DFT results

Formula; Symmetry; Method; Remark; Enthalpy of mixing ΔH_mix from the P4/mmm end members Ti2MoPt and Ta2MoPt [meV/atom]
Ta3TiMo2Pt2; I4mm, tetragonal; r²SCAN+SOC; doubtful: it includes the strain energy of another functional's geometry; -14.64